Calculated properties

We ran WC on BaCaMg2Au4Sn2 in C222 (remark: doubtful: it includes the strain energy of another functional's geometry) and found that its energy of mixing from BaMgAu2Sn and CaMgAu2Sn in the I-4m2 structure is 9.171 meV/atom.